Simulation summary

PBEsol predicts that Ir3Cu2 (R-3m) has an E_form of 0.09 eV/atom.
PBEsol gives Cd₄MgS₃Se₂ (R3m, rhombohedral) an E_form of -0.76 eV/atom.
HSE06 gives strontium nitride fluoride (Sr₂NF) (Fd3̄m, cubic) an E_form of -1.88 eV/atom.
LDA predicts that HgCs₂Te₂ (Ibam, orthorhombic) (remark: doubtful: it includes the strain energy of another functional's geometry) has an E_form of -0.80 eV/atom.